Simulation summary

According to r²SCAN, Hg4B4O8·H2O in C2 has a density of 6.04 g/cm³, an energy above competing phases of 42 meV/atom and a cohesive energy of 4.57 eV/atom. At the r2SCAN+rVV10 level, MgTiRhGa in F-43m shows a density of 6.87 g/cm³, an energy above competing phases of 61 meV/atom and a cohesive energy of 4.46 eV/atom. According to r2SCAN+rVV10, Pb3Sb2Te2S4 in R-3m has a density of 6.75 g/cm³, an energy above competing phases of 7 meV/atom and a cohesive energy of 3.38 eV/atom. According to r2SCAN+rVV10, Cs4(N3)(OCN)3 in Pm has a density of 3.52 g/cm³, an energy above competing phases of 36 meV/atom and a cohesive energy of 4.88 eV/atom. According to r2SCAN+D4, HfNCl in R-3m has a density of 7.35 g/cm³. At the r²SCAN level, GaSi3P in Pmn2_1 shows a density of 3.04 g/cm³, an energy above competing phases of 26 meV/atom and a cohesive energy of 4.23 eV/atom. According to r2SCAN+rVV10, MnAsO4 in I41md has a density of 5.53 g/cm³, an energy above competing phases of 65 meV/atom and a cohesive energy of 4.63 eV/atom. According to r2SCAN+rVV10, RbAg3Te2 in C2/m has a density of 6.55 g/cm³, an energy above competing phases of -29 meV/atom and a cohesive energy of 3.01 eV/atom. According to r²SCAN, BAsO3 in Cc has a density of 3.12 g/cm³ and a cohesive energy of 5.39 eV/atom. At the r²SCAN level, CaNiGe in P4/nmm shows a density of 4.98 g/cm³, an energy above competing phases of 21 meV/atom, a cohesive energy of 4.10 eV/atom and a states at Fermi level of 0.69 per eV per atom. At the r2SCAN+rVV10 level, TlScS2 in P6_3/mmc shows a density of 5.71 g/cm³, an energy above competing phases of -30 meV/atom and a cohesive energy of 4.79 eV/atom. At the r²SCAN level, Li5NCl2 in P-3m1 shows a density of 1.81 g/cm³ and an energy above competing phases of 11 meV/atom. According to GGA-PBEsol, Th3Ru in Cmcm has a density of 12.49 g/cm³ and a states at Fermi level of 1.08 per eV per atom. According to r²SCAN, CaLa2SnO6 in R-3 has a density of 6.11 g/cm³, an energy above competing phases of 32 meV/atom and a cohesive energy of 6.11 eV/atom. According to r2SCAN+rVV10, m-Li2ZrO3 has a density of 4.24 g/cm³, an energy above competing phases of -22 meV/atom and a cohesive energy of 5.96 eV/atom. In the lab, Li2ZrO3 (C2/c) shows a density of 4150 kg/m³ (298 K, theoretical density). According to r2SCAN+rVV10, ClO2 in P-1 has a density of 2.46 g/cm³, an energy above competing phases of 196 meV/atom and a cohesive energy of 2.25 eV/atom.